gaseous tetracarbonylnickel (Ni(CO)4), O atom (bonded to C; one of 4 alike), isolated molecule by RPBE ΔSCF on r²SCAN+rVV10 geometries (remark: its lab check passed, but lacked some of these elements) => O 1s CEBE (vs. vacuum, calibrated to one measured line) 540.08 eV, XPS chemical shift of O 1s vs. O bonded to 2 H in H2O(g) 0.18 eV
Ru(EtCp)2 adsorbed on a free monolayer of h-BN, molecular adsorption, coverage 0.74 nm⁻² by ωB97M-V//r²SCAN+rVV10 (remark: not checked against measurements) => adsorption energy E_ads (negative = exothermic) -0.81 eV
amorphous In-Ga-Zn-O (In:Ga:Zn = 2:2:1), O atom (bonded to 2 In and 1 Ga; 2.88 Å from the defect) at interstitial H (charge +1; as a hydroxyl; nearest metals Ga at 2.4 Å, In at 2.5 Å, Ga at 2.7 Å, Ga at 2.8 Å and In at 3.2 Å) by DFT (r2SCAN) (remark: such values missed their lab check; a learned potential made the glass) => ¹⁷O quadrupolar coupling constant C_Q 5.30 MHz, quadrupolar asymmetry parameter ηQ 0.27
gas-phase dissociation IrMeCl2⁻ → IrMeCl + Cl⁻ by ωB97M-V//ωB97X-D3(BJ) (remark: not checked against measurements; a ground state's spin is unsure) => reaction energy for dissociation at 0 K 2.80 eV